First-principles data

formula & symmetry & experiment & functional & shear modulus μ [GPa] & elastic modulus (E) [GPa] & Poisson ratio & density [g/cm3] & inverse volume compressibility [GPa] & universal elastic anisotropy index \\
\hline
V4AlSnC2 & P-6m2 & - & r2SCAN meta-GGA & 116 & 286 & 0.23 & 6.16 & 178 & 0.05 \\
SnSc$_{4}$N$_{3}$ & P6$_{3}$/mmc, #194 & - & r2SCAN meta-GGA & 110 & 265 & 0.21 & 5.02 & 151 & 0.03 \\
PdSmSi & Pnma, #62 & - & r2SCAN meta-GGA & 51.9 & 134 & 0.29 & 8.04 & 107 & 0.27 \\
TaWO5 & C2/c & - & r2SCAN+U & 106 & 275 & 0.30 & 8.67 & 216 & 2.8 \\
AlGa$_{2}$La$_{2}$ & C2/m, #12 & - & r2SCAN meta-GGA & 29.5 & 75.5 & 0.28 & 5.85 & 55.6 & 3.2 \\
Sn$_{2}$H$_{3}$CPO$_{3}$Cl$_{2}$ & P$\bar{1}$, #2 & - & r2SCAN+rVV10 & 11.6 & 28.7 & 0.23 & 3.51 & 16.9 & 1.1 \\
IrCoSrSi$_{2}$ & I$\bar{4}$m2, #119 & - & r2SCAN meta-GGA & 75.7 & 178 & 0.18 & 7.59 & 78.1 & 1.3 \\
Sr3Mn2NbO9 & P-3m1 & - & r2SCAN+U & 107 & 266 & 0.24 & 5.64 & 173 & 0.00 \\
Mg4RhCu & P4/mmm & - & r2SCAN meta-GGA & 46.4 & 113 & 0.22 & 4.26 & 64.0 & 1.1 \\
Ca6Co3RhO12 & P-1 & - & r2SCAN+U & 63.6 & 164 & 0.29 & 4.64 & 132 & 0.46 \\
Zn2GaCr3Se8 & R-3m & - & r2SCAN meta-GGA & 37.4 & 96.4 & 0.29 & 5.55 & 76.3 & 0.41 \\
Y$_{2}$LaBa$_{3}$Te$_{6}$ & C2/m, #12 & - & r2SCAN+rVV10 & 25.7 & 65.3 & 0.27 & 5.79 & 47.0 & 2.4 \\
Mn$_{3}$Sm$_{2}$Sb$_{4}$S$_{12}$ & P$\bar{1}$, #2 & - & r2SCAN meta-GGA & 25.9 & 64.9 & 0.25 & 4.78 & 42.4 & 0.45 \\
Ru$_{4}$Ba$_{7}$O$_{15}$Br$_{2}$ & R$\bar{3}$m, #166 & - & r2SCAN meta-GGA & 28.5 & 74.2 & 0.30 & 5.67 & 62.0 & 1.1 \\
C$_{7}$H$_{7}$N$_{3}$O$_{2}$S & P$\bar{1}$, #2 & - & r2SCAN+rVV10 & 4.8 & 13.0 & 0.35 & 1.61 & 11.8 & 6.7 \\
MgY$_{4}$La & P4/mmm, #123 & - & r2SCAN meta-GGA & 26.2 & 63.9 & 0.22 & 4.43 & 38.2 & 1.2 \\
Ba2MgGa3Sn4 & P-4m2 & - & r2SCAN meta-GGA & 20.6 & 53.6 & 0.30 & 5.86 & 44.2 & 0.55 \\
AlZn$_{2}$Cu$_{8}$ & C2/m, #12 & - & r2SCAN meta-GGA & 48.6 & 131 & 0.35 & 8.36 & 148 & 4.0 \\
Ba$_{3}$Sb$_{2}$P & P$\bar{6}$2m, #189 & - & r2SCAN+rVV10 & 16.7 & 43.1 & 0.29 & 4.84 & 34.1 & 0.28 \\
C$_{4}$H$_{4}$O$_{5}$N & P$\bar{1}$, #2 & - & r2SCAN+rVV10 & 10.6 & 27.5 & 0.30 & 1.90 & 18.4 & 16 \\
Sm(NH$_{2}$SO$_{3}$)$_{3}$·H$_{2}$O & P$\bar{1}$, #2 & - & r2SCAN+rVV10 & 17.6 & 44.5 & 0.27 & 2.92 & 30.8 & 1.1 \\
defect stannite zinc gallium sulfide & - & ZnGa2S4 (thiogallate, I-4): density = 3.8 g/cm³ & r2SCAN meta-GGA & 32.1 & 80.1 & 0.25 & 3.80 & 52.9 & 1.2 \\
CaYIr4 & F-43m & - & r2SCAN meta-GGA & 76.6 & 204 & 0.33 & 14 & 199 & 0.18 \\
LiAgAl2Se4 & I-4 & - & r2SCAN meta-GGA & 19.3 & 51.1 & 0.32 & 4.21 & 48.4 & 0.85 \\
MgSr$_{2}$Ba$_{5}$ & Pmc2$_{1}$, #26 & - & r2SCAN meta-GGA & 6.1 & 15.1 & 0.24 & 3.15 & 9.7 & 0.86 \\
ZnAsF$_{5}$ & C2/c, #15 & - & r2SCAN meta-GGA & 15.6 & 38.8 & 0.24 & 4.20 & 20.3 & 4.2 \\
BaMg4Zn & Pmma & - & r2SCAN meta-GGA & 15.5 & 39.4 & 0.27 & 3.05 & 28.4 & 1.9 \\
Co$_{4}$MnTi$_{3}$ & R$\bar{3}$m, #166 & - & r2SCAN meta-GGA & 98.0 & 245 & 0.25 & 6.97 & 164 & 0.05 \\
TaMnCa$_{2}$O$_{6}$ & P$\bar{1}$, #2 & CaMn0.5Ta0.5O3 (alloy, orthorhombic perovskite, Pnma): density = 5.811 g/cm³ (X-ray density) & r2SCAN+U & 87.1 & 222 & 0.27 & 5.84 & 160 & 0.24 \\
Sr2RhPtIn4 & Amm2 & - & r2SCAN meta-GGA & 28.8 & 74.1 & 0.29 & 7.94 & 54.3 & 0.94 \\
Ti$_{8}$BaO$_{16}$ & P$\bar{1}$, #2 & - & r2SCAN+U & 48.8 & 130 & 0.33 & 4.19 & 121 & 4.0 \\
RbP$_{5}$ & Pmc2$_{1}$, #26 & - & r2SCAN+rVV10 & 16.9 & 41.6 & 0.23 & 2.64 & 23.3 & 2.2 \\